Computed values

- RbBe2P3O10 [C2/c], O vacancy, site 8f at 0.2 0.12 0.6: hybrid DFT (HSE06) (remark: further charges may be stable) transition level above valence band (+2/0) 2.34 eV, transition level below conduction band (+2/0) 5.26 eV
- monoclinic ZrO2 [P21/c, #14]: r2SCAN with HSE06 band edges p type limit above valence band 1.10 eV, n type limit below conduction band -0.42 eV
- inverse spinel Zn2SnO4 [Imma, #74], Zn vacancy (V_Zn) diffusion, ion charge: 2, path: the easiest: r2SCAN on a learned potential's paths migration barrier 0.19 eV
- tetragonal ordered Sn0.5Ge0.5O2 [I41md, #109], substitutional F on the O site, Wyckoff position 8b at (0, 0.19, 0.73): r2SCAN with HSE06 band edges transition level above valence band (+1/0) 3.04 eV, transition level below conduction band (+1/0) 0.01 eV